| Formula | Space group | System | Functional | Remark | Result |
|---|---|---|---|---|---|
| TiSi₂ (titanium silicide) | #70 | randomly distributed substitutional W on Ti sites, 2.9 per 100 lattice sites, or 9% of the Ti sites, atoms at rest, averaged over directions | r²SCAN + Kubo-Greenwood on PBEsol geometries | the extrapolation to zero broadening is over 20% unsure | residual resistivity 16.5 μΩ cm; residual resistivity per defect concentration 5.8 μΩ cm per % of sites |
| CuAl₂ intermetallic | #140 | randomly distributed substitutional Zn on Al sites, 11.9 per 100 lattice sites, or 18% of the Al sites, atoms at rest, averaged over directions | LDA + Kubo-Greenwood on PBEsol geometries | - | residual resistivity 6.0 μΩ cm; residual resistivity per defect concentration 0.50 μΩ cm per % of sites |
| Cr₃Si (amorphous) | - | melt-quenched, begun with parallel moments, atoms at rest, two spin channels in parallel | LDA + Kubo-Greenwood on PBEsol geometries | the same calculation in PBEsol missed its lab check on glasses; spin mixing could raise it; from only one cell; a learned potential made the glass | residual resistivity 140 μΩ cm |
| Al₃Y intermetallic | #194 | anti-site disordering, long-range order parameter 0.00, where 1 is ordered and 0 random, atoms at rest, averaged over directions | PBEsol + Kubo-Greenwood | not checked against measurements; the lattice partly rebuilt itself on relaxing; a cell changed shape, which a film might not allow | residual resistivity 123 μΩ cm |
| CoSi₂ (cobalt silicide) | #225 | randomly distributed substitutional Co on Si sites, 5.8 per 100 lattice sites, or 9% of the Si sites, begun with parallel moments, atoms at rest, averaged over directions, two spin channels in parallel | PBEsol + Kubo-Greenwood | spin mixing could raise it | residual resistivity 123 μΩ cm; residual resistivity per defect concentration 21 μΩ cm per % of sites |
| Mo | Im-3m | randomly placed Zr atoms on Mo sites, 6.0 per 100 lattice sites, atoms at rest, averaged over directions | LDA + Kubo-Greenwood on PBEsol geometries | - | residual resistivity 6.0 μΩ cm; residual resistivity per defect concentration 1.0 μΩ cm per % of sites |
| Rh | #225 | randomly distributed substitutional F on Rh sites, 12.0 per 100 lattice sites, atoms at rest, averaged over directions | PBEsol + Kubo-Greenwood | the lattice partly rebuilt itself on relaxing | residual resistivity 42.3 μΩ cm; residual resistivity per defect concentration 3.5 μΩ cm per % of sites |
| Cu | #225 | randomly distributed substitutional Re on Cu sites, 2.9 per 100 lattice sites, atoms at rest, averaged over directions | PBEsol + Kubo-Greenwood | - | residual resistivity 37.6 μΩ cm; residual resistivity per defect concentration 13 μΩ cm per % of sites |
| RhAl intermetallic | #221 | randomly distributed substitutional Si on Al sites, 2.8 per 100 lattice sites, or 6% of the Al sites, atoms at rest, averaged over directions | PBEsol + Kubo-Greenwood | the extrapolation to zero broadening is over 20% unsure | residual resistivity 5.3 μΩ cm; residual resistivity per defect concentration 1.9 μΩ cm per % of sites |
| VSi₂ (vanadium silicide) | #180 | randomly located silicon vacancy defects (V_Si), 3.2 per 100 lattice sites, or 5% of the Si sites, begun with parallel moments, atoms at rest, averaged over directions, two spin channels in parallel | LDA + Kubo-Greenwood on PBEsol geometries | spin mixing could raise it; the host has few or slow carriers, so it may be off severalfold | residual resistivity 127 μΩ cm; residual resistivity per defect concentration 40 μΩ cm per % of sites |
| NiAl intermetallic | #221 | randomly distributed substitutional Ar on Al sites, 2.8 per 100 lattice sites, or 6% of the Al sites, atoms at rest, averaged over directions | PBEsol + Kubo-Greenwood | many defects may have changed form on relaxing | residual resistivity 31.0 μΩ cm; residual resistivity per defect concentration 11 μΩ cm per % of sites |
| ZrN (zirconium nitride) | #225 | randomly distributed substitutional B on N sites, 12.0 per 100 lattice sites, or 24% of the N sites, atoms at rest, averaged over directions | r²SCAN + Kubo-Greenwood on PBEsol geometries | - | residual resistivity 29.8 μΩ cm; residual resistivity per defect concentration 2.5 μΩ cm per % of sites |
| PtAl₂ intermetallic | #225 | anti-site disordering, long-range order parameter 0.74, where 1 is ordered and 0 random, atoms at rest, averaged over directions | r²SCAN + Kubo-Greenwood on PBEsol geometries | not checked against measurements; spin-orbit coupling, which is left out, would probably raise it | residual resistivity 44.2 μΩ cm |
| MoSi2 | I4/mmm | randomly placed Mo atoms on Si sites, 3.2 per 100 lattice sites, or 5% of the Si sites, begun with parallel moments, atoms at rest, averaged over directions, two spin channels in parallel | r²SCAN + Kubo-Greenwood on PBEsol geometries | spin mixing could raise it; the true value may be far higher, owing to localization; the host has few or slow carriers, so it may be off severalfold; this functional tends to overestimate metals' moments; relaxed without spin | residual resistivity 416 μΩ cm; residual resistivity per defect concentration 130 μΩ cm per % of sites |
| amorphous Ru72Si18O10 | - | melt-quenched, atoms at rest | LDA + Kubo-Greenwood on PBEsol geometries | the same calculation in r2SCAN missed its lab check on glasses; its elements have begun to separate, so it may depend on the cell's size; a learned potential made the glass | residual resistivity 144 μΩ cm |
| NiSi (nickel silicide) | #62 | randomly distributed substitutional Co on Ni sites, 3.1 per 100 lattice sites, or 6% of the Ni sites, atoms at rest, averaged over directions | r²SCAN + Kubo-Greenwood on PBEsol geometries | the extrapolation to zero broadening is over 20% unsure | residual resistivity 7.0 μΩ cm; residual resistivity per defect concentration 2.2 μΩ cm per % of sites |